Q: What does EAM (force field) give for Co12Ni3Pd [P-6m2]?
A: The bulk modulus K is 183 GPa.

Task: estimate the DFT-PBEsol result for the (110) surface of NiAu4 [I4/m] (8.9 Å film).
Answer: E_surf 1.40 J/m2

Task: estimate the hybrid DFT (HSE06) result for cadmium substituting for aluminum in Al2GeO4 [Ama2] (on 1 of 12 sublattice sites).
Answer: calculated largest energy gap near the Fermi level 2.525 eV, calculated HOMO-LUMO gap 2.050 eV, net spin magnetisation per cell 1 μ_B and maximum spin magnetic moment on a single atom 0.193 μ_B

Q: What does HSEsol give for the (010) surface of Sc4N2Se3 [C2/m] (7.3 Å film)?
A: The calculated energy band gap is 2.36 eV.

Task: estimate the N12 result for NbSnTi2 [Ama2] (remark: doubtful: it includes the strain energy of another functional's geometry).
Answer: enthalpy of formation -0.35 eV per atom

Q: What does r2SCAN+rVV10 give for Ga substituting for Zn in ScCo2ZnGe2 [P-3m1] (1 in 6)?
A: The substitution energy is -0.09 eV.

Task: estimate the r2SCAN+D3(BJ)-ATM result for AlLa2Mg [P4/mmm].
Answer: enthalpy of formation -0.25 eV per atom

Task: estimate the DFT-PBEsol result for N4TaW3 [C2].
Answer: DOS within ~0.4 eV of E_F 0.351 states/eV per atom, highest Γ-point phonon frequency of the simulation cell 586.7 1/cm and ΔH_mix relative to WN (I41md) and TaN (I41md) -5.993 meV/atom

Q: What does GAM give for Ba substituting for La in NaLa2RuO6 [P21/c] (1 in 8) (remark: not the ground state)?
A: The net spin magnetisation per cell is 11 μ_B and the maximum spin magnetic moment on a single atom is 1.941 μ_B.

Task: estimate the DFT (r2SCAN) result for Be8OS7 [Imm2].
Answer: directionally averaged hole effective mass (harmonic mean) 0.767 m₀, median energy of optical transitions 8.113 eV and ΔH_mix relative to BeO (P42/mnm) and BeS (P42/mnm) 107.3 meV/atom

Q: What does DFT (r2SCAN) give for a neutral zinc antisite on the gallium site in Ga3ZnZr2 [R-3m] (periodic cell with 24 atoms)?
A: The DOS within ~0.4 eV of E_F is 0.479 states/eV per atom.

Task: estimate the DFT (r2SCAN) result for a CoGaY(10-10) slab [P-62m] (11.9 Å thick).
Answer: E_vac − E_F 3.03 eV

Q: What does PET-OMat-S (machine-learned potential) give for La3Ir3Ga2 [Cmcm] (remark: without LO-TO splitting)?
A: The highest optical phonon frequency at Γ is 187 1/cm.

Task: estimate the HSE12s result for the (110) surface of FePd2Zn [P4/mmm] (5.9 Å film).
Answer: magnetic moment per atom 0.95 μB/atom

Task: estimate the DFT-PBEsol result for a neutral copper antisite on the platinum site (next to 4 Cu and 8 Pt) in L13 CuPt3 (periodic cell with 32 atoms).
Answer: DOS within ~0.4 eV of E_F 0.933 states/eV per atom

Q: What does HSEsol give for a neutral vacant sulfur site (site 3 of 3) in P3S4Sc8 [C2/m] (periodic cell with 30 atoms)?
A: The DOS within ~0.4 eV of E_F is 0.359 states/eV per atom.

Q: What does r2SCAN+rVV10 give for vanadium substituting for zirconium in Hf2S3Se3Zr [R3] (on 1 of 4 sublattice sites)?
A: The net spin magnetisation per cell is 1 μ_B and the maximum spin magnetic moment on a single atom is 1.161 μ_B.

Task: estimate the DFT (LDA) result for Ca3Ni2Sn4 [C2/m] (remark: doubtful: it includes the strain energy of another functional's geometry).
Answer: enthalpy of formation -0.58 eV per atom

Task: estimate the mBEEF result for a Fe6HfSn6(10-11) slab [P6/mmm] (12.2 Å thick) (remark: not the ground state; doubtful: it includes the strain energy of another functional's geometry).
Answer: E_surf 1.05 J/m2

Task: estimate the DFT (LDA) result for Mg substituting for In in InFeB2O6 [R-3] (1 in 7) (remark: not the ground state).
Answer: net spin magnetisation per cell 34 μ_B and maximum spin magnetic moment on a single atom 4.151 μ_B

Q: What does GW (G0W0@r2SCAN) give for a neutral sulfur antisite on the selenium site in ordered GeS0.5Se0.25Te0.25 [R3m] (periodic cell with 32 atoms)?
A: The calculated largest energy gap near the Fermi level is 0.498 eV and the calculated HOMO-LUMO gap is 0.498 eV.

Q: What does vdW-DF give for nickel substituting for chromium in CrHO2 [Pc] (on 1 of 12 sublattice sites) (remark: doubtful: the moment doesn't fit the electron count, so bands are partly filled on this k-mesh)?
A: The net spin magnetisation per cell is 1.19 μ_B and the maximum spin magnetic moment on a single atom is 2.701 μ_B.

Task: estimate the hybrid DFT (HSE06) result for an AlPt5(0 1 0) slab [Cmmm] (11.7 Å thick).
Answer: calculated energy band gap 0.00 eV

Task: estimate the HISS result for a neutral Ni-on-Pt antisite in a sheet of Pt3NiO8 (36-atom cell).
Answer: EA 6.70 eV